Relaxed structures from a DFT study of the aqueous cleavage of the In-As bond of In(OH)2(H2O)-AsH2 (a cluster model of InAs) by OH⁻; 6 further explicit waters, hydrolysis

They can include metastable forms and fragments. Learned potentials proposed many of the starting structures.

The reactants' complex (1 As, 19 H, 1 In and 10 O atoms, charge -1, singlet), relaxed in B3LYP-D4 in a continuum of water:
31
pbc="F F F"
O -2.178 1.032 -0.698
In -0.88 -0.385 -1.608
O -0.699 -1.85 -0.075
O -0.286 -1.052 2.393
As -1.439 -1.117 -4.039
O 2.133 0.319 2.443
O -1.561 1.393 1.893
O 0.958 0.598 -1.235
O 0.875 2.305 0.867
O -1.157 3.527 -1.028
O 1.713 -3.115 -0.268
O 3.032 -0.653 -0.055
H -3.099 0.877 -0.955
H -1.441 -2.472 -0.13
H -0.569 -1.747 3.004
H -0.459 -1.406 1.464
H -0.671 -2.427 -3.878
H -2.754 -1.756 -3.594
H 1.329 -0.245 2.514
H -1.874 1.228 0.962
H -1.202 0.527 2.186
H 1.223 1.094 -2.024
H -0.382 3.429 -0.447
H 0.017 2.074 1.293
H 0.917 1.696 0.08
H 1.799 1.117 1.975
H -1.592 2.636 -0.961
H 2.287 -2.319 -0.185
H 0.803 -2.726 -0.217
H 2.301 -0.195 -0.554
H 2.855 -0.386 0.875

The products' complex (1 As, 19 H, 1 In and 10 O atoms, charge -1, singlet), relaxed in B3LYP-D4 in a continuum of water:
31
pbc="F F F"
O 0.405 -0.695 -2.506
In 0.229 -0.681 -0.434
O -0.091 -2.546 0.428
O -1.206 0.758 0.017
As -3.716 -1.915 -1.034
O 1.295 1.341 2.798
O -1.414 0.565 2.723
O 1.968 0.038 0.476
O 3.318 1.844 -0.955
O -0.481 2.988 -1.417
O -1.047 -2.199 2.896
O 1.47 1.744 -3.04
H 1.109 0.827 -2.911
H -0.776 -3.012 -0.077
H 2.854 1.149 -0.405
H -3.845 -0.432 -1.374
H -3.212 -1.633 0.376
H -2.308 -2.009 -1.61
H 1.574 0.882 1.968
H -1.312 -0.406 2.853
H -1.4 0.672 1.736
H -0.77 2.208 -0.881
H 2.545 -0.705 0.713
H -2.057 0.452 -0.339
H 0.341 1.114 2.871
H 0.193 2.613 -2.027
H 4.183 1.463 -1.165
H -0.332 -2.44 3.504
H -0.674 -2.359 1.98
H 2.194 1.808 -2.375
H 0.962 -1.437 -2.788

An intermediate (1 As, 19 H, 1 In and 10 O atoms, charge -1, singlet), relaxed in B3LYP-D4 in a continuum of water:
31
pbc="F F F"
O 0.019 -0.879 -2.786
In -0.144 0.274 -1.043
O 0.188 2.342 -1.21
O -2.278 0.437 -0.973
As 2.784 0.073 -0.736
O -0.123 -0.721 0.815
O -2.853 2.344 0.897
O 1.187 -3.031 0.756
O -3.012 -1.302 0.886
O 1.257 -3.203 -2.057
O -0.185 3.172 1.328
O 0.921 0.935 2.607
H 0.666 -0.457 -3.373
H 1.115 2.491 -1.451
H -2.672 0.521 -1.854
H 0.578 -3.694 1.112
H 3.639 -0.047 -1.979
H 3.556 1.202 -0.088
H 1.249 -3.18 -1.075
H -1.955 2.672 1.125
H -2.684 1.673 0.187
H 0.683 -2.164 0.803
H 0.213 2.439 1.851
H -2.854 -0.66 0.135
H 3.415 -1.062 0.038
H -3.501 -0.793 1.549
H 0.803 -2.361 -2.326
H -1.046 -0.947 1.041
H 0.001 2.916 0.382
H 0.512 0.275 1.97
H 0.522 0.738 3.467

An intermediate (1 As, 19 H, 1 In and 10 O atoms, charge -1, singlet), relaxed in B3LYP-D4 in a continuum of water:
31
pbc="F F F"
O -0.978 0.005 0.742
In 0.636 0.701 -0.39
O 2.5 0.732 0.541
O 1.032 -1.47 -0.946
As -0.667 2.519 3.432
O 0.523 1.231 -2.392
O -1.025 -2.242 -2.455
O -2.861 -1.216 -0.666
O 0.099 2.833 0.27
O -0.777 -0.156 -4.225
O 2.387 -0.775 2.74
O 0.313 -2.259 1.603
H -1.172 0.655 1.444
H 2.71 1.641 0.806
H 0.9 -1.953 -0.092
H 0.295 -1.803 -1.542
H 0.343 1.39 3.673
H -1.821 1.518 3.281
H 0.314 2.175 -2.46
H -0.985 -1.556 -3.166
H -1.747 -1.935 -1.853
H -2.203 -0.734 -0.084
H -3.269 -1.882 -0.092
H -0.147 2.792 1.265
H 0.843 3.455 0.209
H -0.268 0.397 -3.558
H -0.153 -0.326 -4.946
H 1.948 -0.231 3.413
H 2.447 -0.178 1.936
H 1.066 -1.844 2.086
H -0.283 -1.487 1.426

An intermediate (1 As, 19 H, 1 In and 10 O atoms, charge -1, singlet), relaxed in B3LYP-D4 in a continuum of water:
31
pbc="F F F"
O -1.055 -2.05 0.986
In 0.035 -0.804 -0.329
O -1.13 1.949 -2.477
O 0.935 -2.26 -1.591
As -0.256 2.145 3.709
O 0.962 0.885 -1.259
O 1.75 -0.768 1.229
O 2.191 1.919 0.895
O -1.119 0.858 0.78
O -0.921 -2.583 -3.424
O 0.057 -1.334 3.303
O -1.768 -0.604 -1.766
H -0.84 -2.976 0.797
H -0.938 2.145 -3.406
H 1.127 -3.065 -1.086
H -0.142 -2.546 -2.783
H -1.277 3.218 3.316
H 0.924 3.028 3.285
H 1.635 0.581 -1.886
H 2.056 0.173 1.271
H 1.321 -0.958 2.102
H 1.478 2.199 1.501
H 1.727 1.664 0.048
H -0.762 1.193 1.667
H -1.193 1.654 0.228
H -0.564 -2.304 -4.281
H -0.26 1.643 -2.079
H -0.202 -0.398 3.417
H -0.461 -1.646 2.503
H -1.607 -1.256 -2.496
H -1.699 0.297 -2.173
